According to hybrid DFT (HSE06), the (001) facet of ordered Mg0.5Cd0.5Te0.25Se0.75 [C2, #5] (terminated by a half-occupied layer of Cd over Te, from the bulk band edges) has an electron affinity χ of 3.93 eV.